With PET-OMat-S (machine-learned potential), we obtain for Na2LiSn [P63/mmc] (remark: without LO-TO splitting) a highest-frequency Γ mode without LO–TO splitting of 274 cm⁻¹.

Calculations on Mg2SnZnO4 [P4/mmm, No. 123] with DFT-PBEsol yield a volume of 11.6 Å^3/atom.

With DFT-PBEsol, we obtain for a SbVTe4(1 0 0) slab [Pmn21, No. 31] (5.4 Å thick layer) a WF of 4.60 eV.

Calculations on niobium replacing zirconium in ZrO2 [P42/nmc, No. 137] (substituted fraction x = 1/8) with DFT-PBE yield an a of 3.619 Å, a length of lattice vector c of 5.252 Å, a mean dopant–neighbour distance over the 4 closest atoms of 2.008 Å and an atomic volume change ΔΩ/Ω0 of -0.767 %.